Computed values

Within GGA-PBEsol, the neutral potassium self-interstitial (K$_{i}$) in KTiF$_2$Cl$_2$ [P4/mmm, no. 123] (24-atom cell, chemical potentials of the pure elements) is found to have a formation energy of -0.81 eV.
Within HSE, a neutral iridium vacancy defect (Vac$_{Ir}$) in Ta$_4$Mo$_3$Ir [Pmmm, no. 47] (32-atom cell, chemical potentials of the pure elements) (remark: doubtful: it includes the strain energy of another functional's geometry) is found to have a formation energy of 3.95 eV.